| compound | system | theory | remark | result |
|---|---|---|---|---|
| gaseous SbBr3 | from the crystal with space group Pnma | rev-vdW-DF2 | the crystal's bond lengths may be wrong, to judge by measurements | μ 2.16 D; lowest normal-mode frequency (harmonic) 70 cm-1; average Sb-Br bond distance 2.528 angstrom |
| an isolated pair of neutral Ne and Os atoms | lowest electronic state found, positive if the Os end is positive | scalar-relativistic r2SCAN | - | dipole moment with the atoms 2 Å apart -2.13 D; dipole moment with the atoms 2.2 Å apart -1.56 D; dipole moment with the atoms 2.4 Å apart -1.12 D; dipole moment with the atoms 2.6 Å apart -0.78 D; dipole moment with the atoms 2.8 Å apart -0.53 D; dipole moment with the atoms 3 Å apart -0.35 D |